| crystal | space group | system | functional | remark | result |
|---|---|---|---|---|---|
| CoPt3Ni2Al6 | C2/m | - | PBEsol | not the ground state | mean density of states in a window of roughly ±0.4 eV centred on E_F 0.437 states/eV per atom; spin polarization near the Fermi level -9.26 %; maximum atom-resolved spin moment 0.768 Bohr magnetons |
| Zr2InN MAX phase | - | substitutional Bi impurity at the In site (Bi_In), 1 of 8 replaced | HSE06 | - | mean density of states in a window of roughly ±0.4 eV centred on E_F 0.337 states/eV per atom |
| Ca5InSi2 | Fmmm | - | HSE06 | - | mean density of states in a window of roughly ±0.4 eV centred on E_F 0.465 states/eV per atom |
| FeAlGe | I4mm | substitutional Sn impurity at the Ge site (Sn_Ge), 1 of 9 replaced | mBEEF | - | mean density of states in a window of roughly ±0.4 eV centred on E_F 0.175 states/eV per atom; spin polarization near the Fermi level 94.32 %; total spin moment per cell 9 Bohr magnetons; maximum atom-resolved spin moment 1.264 Bohr magnetons |
| SrZrCu10 | Pmmm | Ag substituting for Cu (site 2 of 5), 1 in 20 | MS-PBEl | - | mean density of states in a window of roughly ±0.4 eV centred on E_F 0.525 states/eV per atom |
| Ti5Fe4Ga | P4/mmm | neutral Fe on the Ti site (Fe_Ti) (site 3 of 3), 40-atom host supercell | PBEsol | - | mean density of states in a window of roughly ±0.4 eV centred on E_F 0.677 states/eV per atom; spin polarization near the Fermi level 1.12 %; total spin moment per cell 3.45 Bohr magnetons; maximum atom-resolved spin moment 2.329 Bohr magnetons |
| BaCuSn | P-6m2 | - | BEEF-vdW | - | mean density of states in a window of roughly ±0.4 eV centred on E_F 0.713 states/eV per atom |
| Zr10Mo10B2C13 | P1 | dopants on mutually distant sites | HSE06 | - | mean density of states in a window of roughly ±0.4 eV centred on E_F 0.369 states/eV per atom |
| AlB2-type YB2 | P6/mmm | Cr substituting for Y, 1 in 8 | PBEsol+SOC | - | mean density of states in a window of roughly ±0.4 eV centred on E_F 0.304 states/eV per atom; total spin moment per cell 0.975 Bohr magnetons; maximum atom-resolved spin moment 1.438 Bohr magnetons; largest absolute orbital contribution to an atom's magnetic moment 0.002 Bohr magnetons |
| Y2AuP2O | C2/m | Cl substituting for O, 1 in 6 | PBEsol | - | mean density of states in a window of roughly ±0.4 eV centred on E_F 0.165 states/eV per atom |
| ruthenium dioxide (RuO2) | C2/m | - | r2SCAN+rVV10 | - | mean density of states in a window of roughly ±0.4 eV centred on E_F 0.592 states/eV per atom |
| Pt5Zn3 | Cmmm | - | HSE06 | - | mean density of states in a window of roughly ±0.4 eV centred on E_F 0.385 states/eV per atom |